According to HSE06 hybrid DFT, a (110)-oriented surface of MgY3Pd2CuAl2 (Amm2) (thickness t = 7.5 Å) has a work function of 3.24 eV.
According to DFT-LDA, the point defect Ge_Ga (4-fold site) in Ca2AgGa3Al4 (C222) (substitution level 1/9) (remark: doubtful: it includes the strain energy of another functional's geometry) has a substitution energy of 0.20 eV.
According to r2SCAN+rVV10, the point defect V_Se^{0} (site 2 of 2) in Pb5S2Se2Te (Cm) (30-atom simulation cell, with respect to the elemental phases) (remark: doubtful: it includes the strain energy of another functional's geometry) has a formation energy of 2.69 eV.
At the r2SCAN meta-GGA level, a (100)-oriented surface of CaLa2ThN4 (I4/mmm) (thickness t = 12.8 Å) shows an ionization energy of 2.85 eV.
At the r2SCAN meta-GGA level, V11Ir (Immm) shows a lattice constant a of 4.234 Å, a lattice constant b of 5.969 Å, a lattice constant c of 12.55 Å, a density of 7.880 g/cm³, a mean distance to the nearest neighbour of 2.541 Å and a shortest distance between two atoms of 2.527 Å.
According to r2SCAN+rVV10, the point defect Ga_Si in Heusler MnCo2Si (Fm-3m) (substitution level 1/8) has a substitution energy of 0.94 eV.
According to DFT-LDA, the point defect V_Y^{0} in BaY2O4 (Cmcm) (28-atom simulation cell, with respect to the elemental phases) (remark: doubtful: it includes the strain energy of another functional's geometry) has a formation energy of 13.40 eV.
According to r2SCAN meta-GGA, a neutral Al-on-Sb antisite (site 4 of 6) in In6AlPSb6 (P1) (28-atom cell, from the pure elements) (remark: doubtful) has a formation energy of 2.12 eV.
At the PBEsol+DMFT level, a (100)-oriented surface of Hf2CoSn (P21/m) (thickness t = 10.9 Å) shows a calculated band gap of 0.00 eV.
According to OFR2, a neutral La vacancy in La2ZrPd9 (P4/mmm) (24-atom cell) has a density of states within about 0.4 eV of the Fermi level of 0.536 states/eV per atom.
At the r2SCAN meta-GGA level, the point defect Nb_Al in gamma′-Ni3Al (Pm-3m) (substitution level 1/8) (remark: doubtful) shows a net spin moment of the cell of 5.33 μB.
According to DFT-LDA, the point defect C_N in Ti2InN (R3m) (substitution level 1/7) (remark: doubtful: it includes the strain energy of another functional's geometry) has a substitution energy of 2.33 eV.
At the HISS level, a thin film exposing the (001) face of CaSn2Te3 (~13 Å thick ({110} of the parent cubic lattice), outermost Te replaced by Se) shows an ionization energy of 5.61 eV.
At the DFT (PBEsol) level, a (100)-oriented surface of Ag2InBS4 (I-4) (thickness t = 5.5 Å) shows a surface energy of 0.45 J/m².
According to HSE12, the point defect V_Zn^{0} (7-fold site) in Ba2Zn6Sn3 (P31m) (33-atom host supercell) (remark: doubtful: the average over energy may be far from the value at the Fermi level itself, and can even change the other way) has a density of states within about 0.4 eV of the Fermi level of 0.227 states/eV per atom.
At the r2SCAN meta-GGA level, a (001)-oriented surface of TiMnSb (P4/nmm) (thickness t = 6.0 Å) shows a mean distance to the nearest neighbour of 2.559 Å, a distance between the film's outermost nuclei of 3.396 Å and a shortest distance between two atoms of 2.503 Å.